Computed values

| Compound | Symmetry | System | Method | Surface energy [J/m2] |
|---|---|---|---|---|
| Ag2 Au4 Sr1 | I4/mmm | (1 0 1) surface plane | r2SCAN meta-GGA | 0.90 |